Computed values

We ran PBEsol on Ra2ZnTeO6 (Fm-3m) and found that its average volume per atom is 14.0 Å³ per atom.
When monoclinic Rb2MgZnSTe2 (Cm) is calculated with LDA, the average volume per atom is 30.8 Å³ per atom.
When rhombohedral Ta2CoAl3 (R-3m) (+0.5% uniaxial strain along [11-20]) is calculated with HSE06, the average volume per atom is 14.5 Å³ per atom.
When orthorhombic MoIrGe (Imma) is calculated with r2SCAN+SOC, the average volume per atom is 14.9 Å³ per atom.